{"compound": "alpha-quartz silica", "space_group": "P3_221", "system": "Ge-Na pair (Ge(Si)–Na(i)), M_tot = 0 μ_B at q = +1, M_tot = 1 μ_B at q = 0, metastable state at q = +1", "method": "DD-r²SCAN + one-dimensional multiphonon theory with HSE06 coupling", "remark": "one charge is never the lowest (negative U); one vibration describes it poorly; from an extrapolated curve; near or past the s-wave limit, so it only shows fast capture; such values missed their lab check badly, and real capture can be far faster", "direct NMP electron capture cross section, 300 K, charge state +1 [cm²]": 1.1e-11}
{"compound": "conversion of adsorbed Rh(acac)3 into adsorbed Rh(acac)2 plus adsorbed acac on Rh(111) covered beforehand with 3.8 CO per nm²", "system": "1.57 nm² cell, acac: acetylacetonate", "method": "harmonic transition-state theory on r²SCAN+rVV10//rev-vdW-DF2", "remark": "the same calculation in rev-vdW-DF2 missed its lab check on clean surfaces' barriers; the energy of spin polarization is rev-vdW-DF2's; any barrier to entering the layer is left out; DFT didn't follow the whole path; the slab's lower magnetic state isn't used; may be too fast, as any rise to the separated fragments isn't counted", "log10 γ (reaction probability per gas-phase collision with the surface, no blocking by the layer, 300 °C)": 0.0}
{"compound": "β-Si3N4(0001) (NH2: 6.0/nm², NH: 6.0/nm²)", "system": "reaction N-SiH2(NHtBu)* + H → N-SiH2* + tBuNH2 (ligand's removal by a hydrogen atom; following N-H* + SiH2(NHtBu)2 → N-SiH2(NHtBu)* + tBuNH2; the grafted Si is bonded to one NH of the surface), simulation box cross-sectional area: 1.50 nm2", "method": "r²SCAN+rVV10", "remark": "the saddle covers only part of the step", "calculated band gap of the thin slab at the transition state (surface states included) [eV]": 0.93}
{"compound": "zinc-blende boron nitride", "system": "C-S pair (C(B)–S(N)), +1 charge state, S = 1/2, near-C3v symmetry", "method": "HSE06", "sum of B atomic spin populations [electrons]": 0.19, "sum of C atomic spin populations [electrons]": 0.49, "sum of N atomic spin populations [electrons]": 0.12, "sum of S atomic spin populations [electrons]": 0.19}
{"compound": "amorphous In-Zn oxide (In:Zn = 5:1)", "system": "O atom (bonded to 2 In and 2 Zn; 2.86 Å from the defect) at an O vacancy holding one H (charge +1; as H on metal; the missing O was bonded to 1 In and 2 Zn; nearest metals Zn at 1.8 Å, Zn at 1.9 Å, In at 2.0 Å, In at 3.2 Å and In at 3.7 Å)", "method": "HSE06 on r²SCAN geometries", "remark": "such values missed their lab check; a learned potential made the glass", "C_Q(¹⁷O) [MHz]": 3.00}
{"compound": "Si-O bond scission in SiF3-OZr(OH)3 (Zr silicate cluster model) by aqueous F⁻", "system": "3 added explicit waters, c(etchant) = 1 mol/L, along the associative path", "method": "ωB97M-V/C-PCM//B3LYP-D4", "remark": "this method missed its lab check; the change with temperature is unreliable; the metal has fewer neighbors than in many solids, so may react far more easily than its film; the metal may hold too few waters; forms with a further bridge, which can be much lower, were left out", "lg(k/s⁻¹) per bond from Eyring theory at 80 °C and c(etchant) = 1 mol/L": 6.6}
{"compound": "a bilayer of GaSe-type GaInSe2 (Se-Ga-In-Se from the bottom) on SnSe2 in AbC BaaB stacking", "system": "sites lettered from the bottom, anions in capitals, strained to a common lattice", "method": "HSE06 on r²SCAN+rVV10 geometries", "remark": "not checked against measurements", "calculated VBM–CBM gap [eV]": 1.07}
{"compound": "Ru(10-10) with 6.5×10¹⁴ cm⁻² Cl adsorbed on the terrace", "system": "etch step *RuOCl + *Cl → RuOCl2(g) (the Ru is an adatom, and takes Cl from the terrace), periodic surface cell, 0.92 nm² in area", "method": "transition-state theory on rev-vdW-DF2//r²SCAN+rVV10", "remark": "not checked against measurements; its electronic state is in doubt; r2SCAN+rVV10's magnetism here may be an artefact; the products lie above the transition state; the saddle may be that of another motion", "log10(k [s⁻¹]) of the activated step at 25 °C": 7.0, "log10(k [s⁻¹]) of the activated step at 250 °C": 9.7, "log10(k [s⁻¹]) of the activated step at 600 °C": 11.1}
{"compound": "clean (100) facet of TiN", "system": "ordered monolayer of the phosphonic acid C18H39O3P (R-PO(OH)2 → RPO3H* + ½ H2, R = octadecyl), Γ = 3.2 molecules nm⁻², 2/cell", "method": "optB88-vdW on rev-vdW-DF2 geometries", "remark": "not checked against measurements", "monolayer formation energy per molecule from the uncoated substrate and the vapor (negative values favorable) [eV]": -5.24}
{"compound": "CH3CH(CH3)NCH(ads) on NiAl(100) with Al termination", "method": "rev-vdW-DF2", "minimum adsorbate–surface C–Al distance [angstrom]": 2.04, "minimum adsorbate–surface N–Al distance [angstrom]": 2.00, "d_max(C-N) within the adsorbate [angstrom]": 1.53, "C–C bond length in the adsorbate [angstrom]": 1.53}
{"compound": "cubic molybdenum (Mo)", "space_group": "Im-3m", "system": "substitutional Ti-P pair (both on Mo sites), 108-site cell, d_pair = 3.03 Å, site-to-site distance 3.15 Å, 4 host neighbors in common", "method": "RPBE on rescaled r²SCAN geometries", "remark": "the same calculation in r2SCAN missed its lab check on indium's pairs in Cu and Ag", "Eb (positive if bound) [eV]": 0.013}
{"compound": "p(2×2) asymmetric-dimer reconstruction of clean Ge(100)", "system": "Cl atom (in Cl3Ti; bonded to Ti; Cl-Ti 2.17 Å) of the adsorbed product of the step TiCl4 → TiCl3* + Cl*, surface coverage 0.78 nm⁻²", "method": "r²SCAN+rVV10", "remark": "the product may have lower forms", "z − z(top heavy atom of the adsorbate-free surface) [angstrom]": 3.0}
{"compound": "hydrogen interstitial defect in a-In-W-O, In/W = 5/1", "system": "H bound to a pair of In atoms at distances of 1.80 and 2.09 Å, q = -1, no O closer to H than the one at 2.39 Å", "method": "r2SCAN", "remark": "a learned potential made the glass; this method's wavenumbers just missed their lab check", "wavenumber of the stiffest harmonic H mode [cm^-1]": 1657, "Bader charge of H [e]": -0.46}
{"compound": "XeF2 adsorbed on OH/H2O-terminated GaN(0001), 3 OH and 1 H2O per 4 top Ga atoms", "system": "molecularly adsorbed at 0.95 per nm²", "method": "rev-vdW-DF2//r²SCAN+rVV10", "remark": "not checked against measurements; the slab has an unscreened polarization field; the surface is metastable, as it has a lower form; at best metastable, as a reacted form is lower in r2SCAN+rVV10", "binding energy to the surface (negative if bound) [eV]": -0.34}
{"compound": "heavily germanium-doped BAs (F-43m, 2.3×10²¹ dopant atoms/cm³ on 6.25% of the arsenic sites)", "system": "non-SOC calculation, ordered array of neutral impurities, host at its undoped r2SCAN lattice constants", "method": "r2SCAN", "remark": "not checked against measurements; the Fermi level is uncertain", "energy difference between the valence band edge and the Fermi level (Ev − EF) [eV]": 0.554, "energy difference between the conduction band edge and the Fermi level (Ec − EF) [eV]": 1.829}
{"compound": "single tin adatom at the B-type step edge, with its triangular microfacet, on copper (111)", "method": "transition-state theory on r²SCAN+rVV10", "remark": "this method missed its lab check on barriers; the prefactor is assumed, and may be tenfold off; only a scale, as the barrier is under 3 kT", "exchange rate per path for step descent at 100 °C [s⁻¹]": 6.1e+10, "exchange rate per path for step descent at 250 °C [s⁻¹]": 1.4e+11, "exchange rate per path for step descent at 400 °C [s⁻¹]": 2.2e+11}
{"compound": "six-coordinated surface site of ScF3(100)", "system": "ligand transfer F* + Si(CH3)4 → CH3* + SiF(CH3)3, which hands CH3 to a top Sc atom (originally bonded to 6 F), periodic surface cell, 1.62 nm² in area", "method": "transition-state theory on rev-vdW-DF2//r²SCAN+rVV10", "remark": "r2SCAN+rVV10 missed its lab check on barriers; the products lie above the transition state", "log10 of the unimolecular rate constant in s⁻¹ at 150 °C, adsorbed state to transition state": -10.4, "log10 of the unimolecular rate constant in s⁻¹ at 250 °C, adsorbed state to transition state": -6.1, "log10 of the unimolecular rate constant in s⁻¹ at 350 °C, adsorbed state to transition state": -3.2}
{"compound": "1T-hafnium disulfide", "space_group": "P-3m1", "system": "Rh at the Hf position (Rh(Hf))", "method": "DD-RSH-CAM", "remark": "this charge state isn't settled", "Rh–S nearest-neighbour bond length for charge +1 [angstrom]": 2.34, "displacement of Rh from the lattice site in charge state +1 [angstrom]": 0.45, "Rh–S nearest-neighbour bond length for charge -1 [angstrom]": 2.43, "displacement of Rh from the lattice site in charge state -1 [angstrom]": 0.00}
{"compound": "gaseous OsC8H7O2 in the saturated vapor over solid Os2(C5H4Me)2(CO)4", "system": "molecular crystal, space group P21/c, Z = 2 in the primitive cell, hypothetical structure based on the Ru analogue", "method": "PBE0-D4//rev-vdW-DF2", "remark": "the same calculation in rev-vdW-DF2 missed its lab check on differences between like compounds; melting and decomposition are ignored; this method overstates metal-organics' vapor pressures, on average over tenfold", "mole fraction in the saturated vapor at a total pressure of 1 Torr": 4.7e-07}
{"compound": "SiO2 on strained Si0.75Ge0.25(110), lattice-matched in-plane to Si", "system": "Si dangling bond (backed by three Si, a centre of the Pb family) near the interface, 0.9 Å into the Si0.75Ge0.25 from interface 1, total charge 0, reaction: Si-H → bare Si + H on a nearby anion", "method": "r²SCAN + transition-state theory with a kT/h prefactor", "remark": "one path at one site in one model; the same calculation in HSE06 missed its lab check", "log10 of the ZPE-corrected forward rate constant in s⁻¹ at 125 °C": -12.8, "log10 of the ZPE-corrected forward rate constant in s⁻¹ at 400 °C": -2.0}
{"compound": "cubic aluminum nitride (AlN)", "space_group": "F-43m", "system": "(100) surface plane, Al-terminated side of a relaxed N/Al-terminated slab, 19.7 Å thick, 1×1 surface cell, interlayer spacing 1.09 Å at the cut, Al atom 2.21 Å beneath the outermost atom", "method": "r2SCAN", "remark": "may depend on the slab's thickness", "out-of-plane displacement Δz from the bulk site (positive outward) [angstrom]": -0.01, "lateral atomic relaxation from the bulk-truncated position [angstrom]": 0.00, "Bader charge [e]": 2.40, "shortest Al-N interatomic distance [angstrom]": 1.889, "site-resolved magnetic moment [μB]": 0.00}
{"compound": "elementary step Si3H8(ads) → SiH3SiHSiH3(ads) + H(ads) on CsCl-structured RuSi(110) terminated by both Ru and Si, at CO precoverage of 6.2 nm⁻²", "system": "slab area 0.97 × 10⁻¹⁴ cm² per cell", "method": "harmonic transition-state theory on r²SCAN+rVV10//rev-vdW-DF2", "remark": "the same calculation in rev-vdW-DF2 missed its lab check on clean surfaces' barriers; the barrier may be too high, as the path starts above the reactants' lowest state", "log10 γ (reaction probability per gas-phase collision with the surface, no blocking by the layer, 300 °C)": -0.6}
{"compound": "paraguanajuatite (bismuth selenide)", "system": "Mo at an interstitial site (Mo(i))", "method": "DD-RSH-CAM", "remark": "this charge state isn't settled", "Mo–Se nearest-neighbour bond length for charge +3 [angstrom]": 2.64}
{"compound": "protonolysis reaction Ti(CH3)Cl3 + (CH3)3CNH2 → Ti((CH3)3CNH)Cl3 + CH4 in the gas phase", "method": "ωB97X-D3(BJ)", "change in entropy from reactants to products at 298 K and 1 bar [J/(mol K)]": -30.6, "ZPE correction to ΔH_rxn [kJ mol⁻¹]": -1.7}
{"compound": "4H-SiC", "space_group": "P63mc", "system": "Sc on Si's site next to Ti on Si's site, 4H polytype, charge 0, spin 1/2, on the quasi-cubic site of Si and the quasi-cubic site of Si, about C1 symmetry, nucleus: Si with 4 C at 1.87 to 1.88 Å, 1.87 Å from the atom with the most spin", "method": "r²SCAN on HSE06 geometries", "remark": "the isotropic part lacks core polarization", "²⁹Si isotropic hyperfine coupling constant [MHz]": 25.9, "²⁹Si dipolar hyperfine coupling T (A∥ = a_iso + 2T) [MHz]": 0.98}
{"compound": "In-Ga-Zn oxide (amorphous, 2:1:2 metal atomic ratio)", "system": "O atom (bonded to 3 In and 1 Zn; 2.82 Å from the defect) at an O vacancy with one H 2.1 Å away (charge -1; as H on metal; the missing O was bonded to 3 In and 1 Zn; the metals nearest to the vacant site are Zn at 1.7 Å, In at 1.7 Å, In at 2.1 Å, In at 2.6 Å and Zn at 3.6 Å)", "method": "HSE06 on r²SCAN geometries", "remark": "such values missed their lab check; a learned potential made the glass; it may ionize in a larger cell; metals trap two of the electrons, and in HSE06 such forms are almost never as stable as charge +1", "C_Q(¹⁷O) [MHz]": -2.81}
{"compound": "initially bare Au(100), after adsorbing 17.8 H per nm²", "system": "reaction 1/2 H2(g) → H(surface), 1.34 nm² cell", "method": "RPBE//r²SCAN+rVV10", "remark": "r2SCAN+rVV10 missed its lab check; a rebuilt layer, which a real surface needn't reach", "mean differential reaction energy over the range from zero to this coverage [eV]": 0.35, "avg. reaction energy, initial coverage 11.9 nm⁻², final coverage as stated [eV]": 0.42}
{"compound": "Si0.5Ge0.5(100)-(2×1), with one Cl on each dimer atom", "system": "etch step (*Si)GeCl3 + Cl(g) → *Si• + GeCl4(g) (Cl• breaking the last Ge-Si back bond, from the Ge side; once the site has reacted with 2 Cl2), initial first coordination shell of one Ge: Cl at 2.17, 2.17, 2.17 Å and Si at 2.52 Å, in-plane cell area 1.22 nm²", "method": "r²SCAN+rVV10", "remark": "not checked against measurements; includes the strain of a crowded layer; one random arrangement of the alloy; without the halogen atom's spin-orbit coupling", "adsorption energy before reaction (negative if bound) [eV]": -0.37, "ΔE (separated reactants → separated products) [eV]": -3.32}
{"compound": "CCHCHCHCC adsorbed on the silicon-terminated (112) face of tetragonal WSi2 already carrying 14.5 silicon adatoms per square nanometer", "system": "slab area 1.24 × 10⁻¹⁴ cm² per cell", "method": "r²SCAN+rVV10//rev-vdW-DF2", "remark": "the same calculation in rev-vdW-DF2 missed its lab check on clean surfaces; the surface itself rearranges; the layer rearranges into a higher form than its reference, and a lower one may exist; the search may have missed a lower arrangement of the layer", "reaction energy of formation from gaseous CH4 and gaseous H2 [eV]": 8.70}
{"compound": "(CH3)3CNH2 adsorbed on Ir(111) already carrying 2.9 PF3 adsorbates per square nanometre", "system": "slab area 1.03 × 10⁻¹⁴ cm² per cell", "method": "r²SCAN+rVV10//rev-vdW-DF2", "remark": "the same calculation in rev-vdW-DF2 missed its lab check on clean surfaces", "ΔE_ads (negative for stable adsorption) [eV]": -1.91, "change in adsorption energy relative to the clean surface (positive = weaker binding) [eV]": -0.08}
{"compound": "amorphous HfO2 with a surface OH density of 6.7 nm⁻²", "system": "band of the O-H stretch of weakly hydrogen-bonded OH bonded to two Hf (the higher in wavenumber of 2 such; 2 modes per cell) at the reacting site before the step O-H* + O-HfCl3* → (O)2HfCl2* + HCl (earlier: HfCl4 binds at O-H and loses Cl as HCl), computational cell 1.2 nm² in area", "method": "rev-vdW-DF2", "remark": "one small patch, and a learned potential made the glass", "mean bond distance of the stretching bonds [angstrom]": 0.975}
{"compound": "α-alumina", "space_group": "R-3c", "system": "Os at the Al position (Os(Al)), charge -2, spin 1/2, about C1 symmetry, nucleus: O with 4 Al at 1.84 to 2.05 Å, 4.78 Å from the atom with the most spin", "method": "HSE06", "remark": "this charge is never the stable one", "¹⁷O HFC principal value Aii (lowest in magnitude) [MHz]": -9.40, "oxygen-17 hyperfine interaction tensor eigenvalue with the middle absolute value [MHz]": -9.42, "principal component of A(¹⁷O) with the largest absolute value [MHz]": -12.9, "core-polarization contribution to the ¹⁷O isotropic hyperfine coupling constant [MHz]": 0.67}